Task: estimate the PBEsol result for Cu$_{6}$Ge$_{2}$S (space group P$\bar{6}$2m) (remark: without LO-TO splitting).
Answer: highest zone-center phonon frequency 233 cm-1

Q: What does HISS give for CaMgAu2 (space group P4/mmm) (+2.4% shear strain between [100] and [001]) (remark: without LO-TO splitting)?
A: The highest zone-center phonon frequency is 233 cm-1.

Task: estimate the r2SCAN result for IrTi$_{5}$ (space group Cmmm) (remark: without LO-TO splitting).
Answer: highest zone-center phonon frequency 276 cm-1

Q: What does PBEsol give for BaCu2P2 (space group I4/mmm) (remark: without LO-TO splitting)?
A: The highest zone-center phonon frequency is 291 cm-1.